PET-OMAD-S (machine-learned potential) predicts that RbAuI2 in P63/mmc has a second-order elastic constant C44 of 3.78 GPa and a polycrystalline Poisson's ratio ν (Hill average) of 0.383.
PET-OMat-S (machine-learned potential) predicts that AuRhCa₂N in P4/mmm has a second-order elastic constant C44 of 28.01 GPa, a polycrystalline Poisson's ratio ν (Hill average) of 0.275, a longitudinal sound velocity vl (polycrystalline) of 4.504 km/s, an aggregate shear-wave velocity VS of 2.509 km/s and a θD^el of 309.7 K.
GFN1-xTB (tight binding) predicts that AlGa₃BP₅ in R3m has a second-order elastic constant C44 of 37.48 GPa, a polycrystalline Poisson's ratio ν (Hill average) of 0.292, a HV (empirical estimate) of 5.837 GPa, a longitudinal sound velocity vl (polycrystalline) of 6.317 km/s, an aggregate shear-wave velocity VS of 3.422 km/s and a θD^el of 417.4 K.
PET-OMat-S (machine-learned potential) predicts that Cu₂AgMg₃ in P3̄m1 has a second-order elastic constant C44 of 27.62 GPa, a polycrystalline Poisson's ratio ν (Hill average) of 0.292, a longitudinal sound velocity vl (polycrystalline) of 4.580 km/s, an aggregate shear-wave velocity VS of 2.484 km/s and a θD^el of 323.7 K.
EAM (force field) gives Al₂CuPt₃ in P3m1 (remark: doubtful: it relaxed to a cell whose proportions differ from the given one's by over 8%) a second-order elastic constant C44 of 37.40 GPa, a polycrystalline Poisson's ratio ν (Hill average) of 0.373, a longitudinal sound velocity vl (polycrystalline) of 4.160 km/s, an aggregate shear-wave velocity VS of 1.871 km/s and a θD^el of 257.0 K.
GGA-PBEsol predicts that MgNaAgSnS4 in I-4 has a second-order elastic constant C44 of 15.22 GPa, a highest Γ-point phonon frequency of the simulation cell of 344.3 cm⁻¹, a polycrystalline Poisson's ratio ν (Hill average) of 0.385, a longitudinal sound velocity vl (polycrystalline) of 4.265 km/s, an aggregate shear-wave velocity VS of 1.845 km/s and a θD^el of 213.8 K.
LDA predicts that SnGa₂S in I4̄2d has a second-order elastic constant C44 of 38.64 GPa, a highest Γ-point phonon frequency of the simulation cell of 273.3 cm⁻¹, a polycrystalline Poisson's ratio ν (Hill average) of 0.280, a longitudinal sound velocity vl (polycrystalline) of 4.356 km/s, an aggregate shear-wave velocity VS of 2.408 km/s and a θD^el of 277.6 K.
PET-OMat-S (machine-learned potential) gives Li₂Cs₂SSe in P4mm a second-order elastic constant C44 of 10.83 GPa, a polycrystalline Poisson's ratio ν (Hill average) of 0.229, a longitudinal sound velocity vl (polycrystalline) of 2.890 km/s, an aggregate shear-wave velocity VS of 1.714 km/s and a θD^el of 185.1 K.